crystal  space group  case  method  remark  isotropic ⁶⁷Zn hyperfine coupling a [MHz]  axial ⁶⁷Zn hyperfine coupling b (A∥ = a + 2b) [MHz]
wurtzite ZnO  P63mc  Tc on Zn's site, charge +1, spin 2, about Cs symmetry, nucleus: Zn with 4 O at 1.95 to 2.01 Å, 3.06 Å from the atom with the most spin  HSE06  the isotropic part lacks core polarization  3.33  0.14